Calculated properties

ZnPb [Pm-3m], Cd substituting for Zn, 1 in 16 | AM05 | density of states within about 0.4 eV of the Fermi energy 0.456 states/eV per atom
Ta2Mo2SSe7 [P3m1], neutral Ta vacancy (next to 3 S and 3 Se), 36-atom cell | rVV10 | density of states within about 0.4 eV of the Fermi energy 0.285 states/eV per atom
tetragonal columbium [I4/mmm], point defect Zr_Nb, doped at 1 in 32, biaxially strained by +1.5% in the (001) plane | r2SCAN+SOC (remark: doubtful) | density of states within about 0.4 eV of the Fermi energy 1.316 states/eV per atom
HfTi3N4 [C2/m], O substituting for N (next to 2 Hf and 4 Ti), 6.25% O | r²SCAN | density of states within about 0.4 eV of the Fermi energy 0.391 states/eV per atom
InGaNAs [P3m1] | r²SCAN | density of states within about 0.4 eV of the Fermi energy 0.270 states/eV per atom
trigonal TaMoS3Se [P3m1], point defect Nb_Mo, substitution level 1/4 | PBE+D3(BJ) | density of states within about 0.4 eV of the Fermi energy 0.445 states/eV per atom
hexagonal LuThAl6 [P-6m2], neutral point defect He_i, 24 atoms/cell | r2SCAN+SOC | density of states within about 0.4 eV of the Fermi energy 0.342 states/eV per atom
cubic Si4C3Ge [P-43m], point defect B_Si, substitution level 1/32 | r²SCAN (remark: doubtful) | density of states within about 0.4 eV of the Fermi energy 0.133 states/eV per atom
tetragonal Y2PCl3 [P4/mmm], point defect S_P, substitution level 1/4 | GGA-PBE | density of states within about 0.4 eV of the Fermi energy 0.152 states/eV per atom
δ3-molybdenum mononitride, neutral point defect H_i, 32 atoms/cell | r²SCAN | density of states within about 0.4 eV of the Fermi energy 0.373 states/eV per atom
orthorhombic PdSe2 [Pbca], neutral Cu interstitial, 24-atom cell | optB88-vdW | density of states within about 0.4 eV of the Fermi energy 0.567 states/eV per atom
orthorhombic Zn2C [Pnnm], point defect Pt_Zn, substitution level 1/16 | GGA-PBEsol | density of states within about 0.4 eV of the Fermi energy 0.155 states/eV per atom